{"compound": "clean (100)-oriented TiN surface", "system": "reaction Ru(tmm)(CO)3 → Ru(tmm)(CO)2* + CO* (Ru(tmm)(CO)3 = tricarbonyl(trimethylenemethane)ruthenium) at a full inhibitor layer of phenylphosphonic acid (bound by PhPO3H2 → PC6H6O3* + ½ H2; 4.5 per nm²), surface cell area 1.78 nm², p = 10 Pa", "method": "transition-state theory on r²SCAN+rVV10", "remark": "not checked against measurements; from a constrained structure, not a true saddle; with estimated vibrations", "log10 of the reactive sticking coefficient at 250 °C": -43.4}